Simulation summary

SnGe2Sb6Se6Te6, ultrathin sheet | PBE | calculated band gap Eg 0.46 eV
In (110) (space group Im-3m), t_film = 15.8 Å | PBEsol | E_vac − EF 4.00 eV; vs measured: In (tetragonal, I4/mmm): work function = 4.12 eV
Al2BiScO6 (space group P42/mcm) | SevenNet-0+D3(BJ) (machine-learned potential) | mean atomic volume 10.2 Å³/atom
GaAlIn2O6 (space group Cm) | PBE | bulk modulus B 136 GPa
Al3Co (111) (space group Pm-3m), t_film = 6.5 Å | PBEsol | average DOS within approximately ±0.2 eV of the Fermi level 0.660 states/eV per atom
ordered AlP0.8As0.2 (100) (space group I-4), t_film = 13.2 Å | PBE | conduction band minimum below the vacuum level 4.58 eV
NbAu3Se4 (space group P-43m) | PBE | mean atomic volume 28.8 Å³/atom
Al3Ni2Ti (10-10) (space group P-3m1), t_film = 9.7 Å | PBEsol | average DOS within approximately ±0.2 eV of the Fermi level 0.730 states/eV per atom
TiSiC2 (space group P3m1), niobium substitutional on titanium (NbTi) (site 1 of 2), 1-in-8 replacement | PBE0 | calculated ε(lowest unoccupied) − ε(highest occupied) 0.000 eV | M_tot per cell 1 Bohr magnetons | largest single-site spin moment (m_max) 0.117 Bohr magnetons
alpha-PbO | PBE+D3(BJ) | polycrystalline shear modulus in the Voigt-Reuss-Hill approximation 11.72 GPa | modulus of elasticity (Hill average) 31.01 GPa | C11 64.71 GPa | C12 63.96 GPa | C13 15.46 GPa | C33 21.15 GPa
PtZrS2Se2 (space group P3m1), neutral antisite selenium on the sulfur sublattice (SeS) (next to 3 Zr), 24-atom supercell | r2SCAN+D3(BJ) | average outward breathing displacement of the defect's nearest neighbours 0.027 Å | largest displacement of a host atom 0.030 Å
TaCuO3 (space group Cmcm), neutral oxygen monovacancy (VO) (3-fold site), 30-atom cell, chemical potentials of the pure elements | PBE | defect formation energy 3.90 eV
beta-Si3N4, germanium substitutional on silicon (GeSi), 1-in-12 replacement | PBEsol | calculated widest gap in the density of states around EF 3.996 eV | calculated ε(lowest unoccupied) − ε(highest occupied) 3.996 eV; vs measured: undoped Si3N4 (amorphous): band gap = 5.0 eV (approximate value)
Mn2SiGe (space group P21) | PBE | average DOS within approximately ±0.2 eV of the Fermi level 0.700 states/eV per atom | spin polarization near the Fermi level -40.69 % | largest single-site spin moment (m_max) 1.170 Bohr magnetons
TiRuTe (space group F-43m), Sb substituting for Te, 1 in 8 | optB88-vdW | calculated widest gap in the density of states around EF 0.735 eV | calculated ε(lowest unoccupied) − ε(highest occupied) 0.000 eV
Al2GaInP4 (space group P3m1), neutral phosphorus monovacancy (VP) (next to 3 Al and 1 Ga), 32-atom supercell | PBE (remark: doubtful: the moment doesn't fit the electron count, so bands are partly filled on this k-mesh) | M_tot per cell 0.667 Bohr magnetons | largest single-site spin moment (m_max) 0.041 Bohr magnetons